{"formula": "tetragonal MgRhGe (magnesium rhodium germanide)", "sg": "I4/mmm, no. 139", "xc": "r2SCAN meta-GGA", "average Bader volume of Mg [Å^3]": 6.2, "average Bader volume of Rh [Å^3]": 19.6, "average Bader volume of Ge [Å^3]": 25.1}
{"formula": "tetragonal intermetallic Ho₂Au₂Sn", "sg": "P4₂/mnm, no. 136", "xc": "r2SCAN meta-GGA", "reflectivity for light of wavelength 450 nm [%]": 58, "reflectivity for light of wavelength 550 nm [%]": 62, "reflectivity for light of wavelength 633 nm [%]": 59, "reflectivity for light of wavelength 650 nm [%]": 59}
{"formula": "rhombohedral RbLi₂BiCl₆ (rubidium lithium bismuth chloride)", "sg": "R-3, no. 148", "xc": "r²SCAN+rVV10", "effective hole mass parallel to the ab plane [m0]": 2.9, "m*_h,∥c [m0]": 30}
{"formula": "hexagonal FrKTe₂ (francium potassium telluride)", "sg": "P-62m, no. 189", "xc": "r²SCAN+rVV10", "energy above the convex hull [meV/atom]": 66, "theoretical density [g cm⁻³]": 4.31, "E_form (SOC) [eV/atom]": -0.956}